## Rb<sub>2</sub>MgCdF<sub>6</sub> in Fm-3m, +1.5% equibiaxial strain in (001)
r²SCAN+SOC results
strain energy: 2.923 meV/atom
average in-plane stress (σ<sub>xx</sub> + σ<sub>yy</sub>)/2 (tensile > 0): 2.006 GPa

## ZnIn<sub>2</sub>TiO<sub>6</sub> in R3, -3% axial strain in the [0001] direction
PBEsol results
strain energy: 4.897 meV/atom
σ (uniaxial, tension positive): -4.569 GPa

## alpha-GeTe, shear strain of +5.4% between the [11-20] and [1-100] directions
PBEsol results
strain energy: 10.01 meV/atom
τ: 2.171 GPa

## Cu3Au-type PtNi<sub>3</sub>, biaxially strained by +1.5% in the (001) plane, cell otherwise fixed
MEAM (force field) results
strain energy: 7.248 meV/atom
average in-plane stress (σ<sub>xx</sub> + σ<sub>yy</sub>)/2 (tensile > 0): 6.230 GPa